Simulation summary

We ran DFT-r2SCAN on SnIn2Sr3Ge [Imm2, orthorhombic] (constrained to the Sr3Al2SnGe lattice) and found that its lowest optical-branch frequency at the BZ center (negative for an imaginary mode) is 39.04 cm^-1.
We ran r2SCAN+D3(BJ) on O [Cmcm, orthorhombic] and found that its lowest optical-branch frequency at the BZ center (negative for an imaginary mode) is 90.25 cm^-1.